DFT results

Fm-3m NbN(100) on R-3m Ca2PI(10-14) by r²SCAN+rVV10 with HSE06 band edges (remark: this method failed a lab check: a barrier's change between two metals on one substrate) => Schottky barrier height for electrons 0.758 eV, Schottky barrier height for holes 1.57 eV